First-principles data

[r2SCAN+rVV10] amorphous-phase SiO2, one CO2 molecule, at one cell's limiting aperture, a ring window of 7 Si and 7 O atoms, centered 2.06 Å from the closest atom of the undeformed glass, nearest contact C–O 2.55 Å (remark: not checked against measurements; a learned potential made the glass): permeation barrier (highest point on the lowest-barrier path through the glass, relative to the free gas) = 0.56 eV, diffusion energy barrier ΔE_diff (top of the easiest pathway through the glass, with the lowest-energy site as zero) = 1.02 eV, zero-point energy correction to the permeation barrier = 0.04 eV